DFT (r2SCAN) predicts that interstitial H in bixbyite In2O3 in Ia-3 (charge +1) (remark: such values missed their lab check, which had only other elements) has an In 3d binding energy shift relative to defect-free bulk in the initial-state approximation (single atom 2.3 Å from the defect centre) of 0.59 eV, an initial-state In 3d core-level binding-energy shift relative to the perfect crystal (single atom 2.6 Å from the defect center, lower value of the 2 inequivalent sites at that distance) of 0.45 eV, an In 3d BE shift vs. defect-free bulk in the initial-state approximation (single atom 2.6 Å from the defect centre, higher-valued of 2 environments at this distance) of 0.51 eV, an In 3d ΔBE (initial state, defective minus perfect crystal, 2-atom average at 2.9 Å from the defect center) of 0.33 eV, an In 3d binding energy shift relative to defect-free bulk in the initial-state approximation (single atom 3.0 Å from the defect centre) of 0.33 eV and an In 3d binding energy shift relative to defect-free bulk in the initial-state approximation (single atom 3.7 Å from the defect centre) of 0.65 eV.